Calculated properties

DFT (PBEsol) gives the RbO2F2(100) surface (space group C2/m) (slab thickness = 6.7 Å) a density of states within about 0.2 eV of the Fermi energy of 0.238 states/eV per atom.
optB88-vdW gives the TaNb2W3(110) surface (space group P4/mmm) (slab thickness = 9.1 Å) a density of states within about 0.2 eV of the Fermi energy of 0.803 states/eV per atom.
OFR2 gives YScCu (space group I4mm) a density of states within about 0.2 eV of the Fermi energy of 1.218 states/eV per atom and an avg. Fermi velocity vF of 1.974 10⁵ m/s.
optPBE-vdW predicts that Sr6PtBi2 (space group P-62m) has a density of states within about 0.2 eV of the Fermi energy of 0.743 states/eV per atom.
DFT (PBEsol) predicts that the TaNi2Al(110) surface (space group Fm-3m) (slab thickness = 12.6 Å) has a density of states within about 0.2 eV of the Fermi energy of 0.645 states/eV per atom.
r2SCAN+D3(BJ)-ATM predicts that ZrTiTe3 (space group P2_1/m) has a density of states within about 0.2 eV of the Fermi energy of 0.505 states/eV per atom.
DFT-LDA gives a (100) film of PdAu2Sn6 (about 10 Å thick (on the ordered crystal's own axes), with Pb for the outermost Sn) (remark: doubtful) a density of states within about 0.2 eV of the Fermi energy of 0.529 states/eV per atom.
DFT (PBEsol) gives TaFeB4 (space group P6/mmm) a density of states within about 0.2 eV of the Fermi energy of 0.361 states/eV per atom, a shear modulus (VRH average) of 206.9 GPa, a Young's modulus (Voigt–Reuss–Hill average) of 511.5 GPa, a single-crystal elastic constant C11 of 657.6 GPa, a single-crystal elastic constant C12 of 199.4 GPa and a single-crystal elastic constant C13 of 188.2 GPa.
r2SCAN+SOC gives the Ca3La2(11-20) surface (space group R-3m) (slab thickness = 7.5 Å) a density of states within about 0.2 eV of the Fermi energy of 1.306 states/eV per atom.
DFT (r2SCAN) predicts that the (11-20) surface of Ti4GeC2Bi (space group P-6m2) (7.9 Å film) (remark: doubtful) has a density of states within about 0.2 eV of the Fermi energy of 0.546 states/eV per atom.
GAM gives the Y2Co2Ga(100) surface (space group Cmmm) (slab thickness = 7.4 Å) a density of states within about 0.2 eV of the Fermi energy of 1.060 states/eV per atom, a spin polarization near EF of -40.28 % and a highest spin magnetic moment among all atomic sites of 1.286 Bohr magnetons.
DFT (r2SCAN) gives Nb5Pt4Cu (space group P4/mmm) (remark: doubtful) a density of states within about 0.2 eV of the Fermi energy of 0.670 states/eV per atom.
hybrid DFT (HSE06) gives the ScAlGe(100) surface (space group Cmcm) (slab thickness = 9.8 Å) a density of states within about 0.2 eV of the Fermi energy of 0.333 states/eV per atom.
hybrid DFT (HSE06) gives the Cu7Al3(110) surface (space group C2/m) (slab thickness = 3.6 Å) a density of states within about 0.2 eV of the Fermi energy of 0.357 states/eV per atom.
DFT (r2SCAN) predicts that YMn2Si (space group R3m) has a density of states within about 0.2 eV of the Fermi energy of 0.695 states/eV per atom and an avg. Fermi velocity vF of 2.632 10⁵ m/s.
DFT (r2SCAN) predicts that the (110) surface of Au8Ga2Sb (space group C2/m) (7.5 Å film) (remark: doubtful) has a density of states within about 0.2 eV of the Fermi energy of 0.252 states/eV per atom.
DFT (PBEsol) gives Mg4Pd2Ag3 (space group P-3m1) a density of states within about 0.2 eV of the Fermi energy of 0.347 states/eV per atom.
DFT (PBEsol) gives a (111) slab of Mg3Ga (thickness ≈ 12 Å, Y substituted for the outermost Ga) a density of states within about 0.2 eV of the Fermi energy of 0.721 states/eV per atom.
DFT (r2SCAN) predicts that the Ca4PtAu(001) surface (space group C2/c) (slab thickness = 10.9 Å) has a density of states within about 0.2 eV of the Fermi energy of 0.629 states/eV per atom.
DFT (PBEsol) gives the MnFeGe(001) surface (space group Pnma) (slab thickness = 11.2 Å) a density of states within about 0.2 eV of the Fermi energy of 0.603 states/eV per atom, a spin polarization near EF of -38.98 % and a highest spin magnetic moment among all atomic sites of 3.323 Bohr magnetons.
BEEF-vdW gives YPtAg (space group Cmcm) a density of states within about 0.2 eV of the Fermi energy of 0.442 states/eV per atom.
WC predicts that the (110) surface of Hf3Cu (space group P4/mmm) (11.0 Å film) has a density of states within about 0.2 eV of the Fermi energy of 1.240 states/eV per atom.
DFT (PBEsol) gives the (100) surface of Sc3PdGe3 (space group C2/m) (9.5 Å film) a density of states within about 0.2 eV of the Fermi energy of 0.675 states/eV per atom.
DFT (r2SCAN) predicts that the PdAu3Cu2In3(10-10) surface (space group P-62m) (slab thickness = 19.8 Å) (remark: doubtful) has a density of states within about 0.2 eV of the Fermi energy of 0.315 states/eV per atom.
r2SCAN+SOC predicts that the (100) surface of PtZn3 (space group Pmmn) (6.5 Å film) has a density of states within about 0.2 eV of the Fermi energy of 0.359 states/eV per atom.
DFT-LDA gives Cu5Al2Si (space group I4/mmm) a density of states within about 0.2 eV of the Fermi energy of 0.274 states/eV per atom.
WC predicts that the LiSnS2(10-10) surface (space group R-3m) (slab thickness = 6.5 Å) has a density of states within about 0.2 eV of the Fermi energy of 0.207 states/eV per atom.
hybrid DFT (HSE06) gives the Sc8Ta(001) surface (space group I4/mmm) (slab thickness = 4.5 Å) a density of states within about 0.2 eV of the Fermi energy of 1.035 states/eV per atom.
DFT (r2SCAN) predicts that a (010) slab of Ce2Ru2Al (thickness ≈ 10 Å) has a density of states within about 0.2 eV of the Fermi energy of 2.402 states/eV per atom.
mBEEF predicts that Pd4P (space group I41/a) has a density of states within about 0.2 eV of the Fermi energy of 0.397 states/eV per atom.
r2SCAN+D3(BJ) gives Zr4ZnInC2 (space group P-6m2) a density of states within about 0.2 eV of the Fermi energy of 0.617 states/eV per atom.
r2SCAN+rVV10 gives the CoSn4(001) surface (space group I4_1/acd) (slab thickness = 5.8 Å) (remark: doubtful) a density of states within about 0.2 eV of the Fermi energy of 0.679 states/eV per atom.